Compound & Symmetry & System & Method & Energy of formation [eV per atom] & measured \\
\hline
tetragonal Hg$_2$Hf$_7$H & I4/mmm & - & r²SCAN & -0.06 & - \\
tetragonal BiRu$_4$Zr$_3$ & P4/mmm & - & r²SCAN+rVV10 & -0.42 & - \\
AgCuBeSiTe4 & Pc & - & HSE06+D3 & -0.19 & - \\
monoclinic VHg$_{10}$Tl$_3$K$_6$S$_{20}$ & C2 & - & r²SCAN+rVV10 & -0.59 & - \\
tetragonal PtZn$_{15}$Te$_{16}$ & I-42m & - & r²SCAN+rVV10 & -0.47 & - \\
monoclinic TiScN & C2/m & - & r²SCAN & -1.40 & - \\
tetragonal CuLaSb$_2$ & P4/nmm & - & PBEsol & -0.76 & - \\
orthorhombic MoHfSi & Pnma & - & r²SCAN & -0.74 & - \\
KSr2TiTa3Ru8Sn4 & P4/mmm & - & r²SCAN+rVV10 & -0.46 & - \\
trigonal V$_{13}$TaS$_{26}$ & P-3 & - & r²SCAN & -1.08 & - \\
rhombohedral Cu$_6$LiO$_8$F & R3m & - & r²SCAN & -0.92 & - \\
La2CoN2 & I4/mmm & - & r²SCAN & -1.17 & - \\
rhombohedral Th$_3$N$_3$BrF$_2$ & R-3m & - & r²SCAN+rVV10 & -2.81 & - \\
CrB-type strontium monogermanide & Cmcm & - & r²SCAN & -0.72 & - \\
K2PbSnBr2Cl4 & P21/c & - & r²SCAN+rVV10 & -1.59 & - \\
trigonal Ce$_2$O$_2$S & P-3m1 & - & r²SCAN+rVV10 & -3.40 & formation enthalpy = -430 kcal/mol, or -3.73 eV/atom (298 K) \\
Sc4ZrTi2N8 & Immm & - & r²SCAN & -1.87 & - \\
cubic Ni$_{20}$Mg$_3$Si$_6$ & Fm-3m & - & r²SCAN & -0.32 & - \\
tetragonal ordered In$_{0.25}$Ga$_{0.25}$Al$_{0.5}$N & I-42m & - & r²SCAN & -0.95 & - \\
orthorhombic GeTeSe & I2$_1$2$_1$2$_1$ & - & r²SCAN+rVV10 & -0.15 & - \\
GaZr4Se4S4 & F-43m & - & r²SCAN & -1.51 & - \\
hexagonal Mo$_6$Ta$_7$CsN$_{18}$ & P-62m & - & r²SCAN+rVV10 & -0.89 & - \\
hexagonal CuPaSi & P6$_3$/mmc & - & r²SCAN & -0.47 & - \\
hexagonal Ti$_{36}$YSi$_{17}$N$_{18}$ & P-6m2 & - & r²SCAN & -1.28 & - \\
SmPt3Ge (samarium platinum germanide) & P4mm & - & r²SCAN & -0.99 & - \\
rhombohedral tungsten difluoride dioxide & R3c & - & r²SCAN+rVV10 & -2.60 & - \\
monoclinic Ga$_4$Cu$_{18}$Pt$_4$Ir$_2$Ni$_4$C & P2/m & nonmagnetic calculation & r²SCAN+rVV10 & -0.09 & - \\
monoclinic Zr$_4$Hf$_2$Mg$_3$Li$_6$N$_{12}$ & C2/m & - & r²SCAN & -1.45 & - \\
monoclinic Na$_3$BiB$_2$O$_6$ & P2$_1$/c & - & r²SCAN & -2.12 & - \\
cubic Zn$_3$Ge$_7$P$_6$ & I-43m & - & HSE06 & -0.20 & - \\
cubic OsAcGe$_3$ & Pm-3n & - & r²SCAN & -0.39 & - \\
rhombohedral MgLa$_2$SiO$_6$ & R-3 & - & r²SCAN & -3.45 & - \\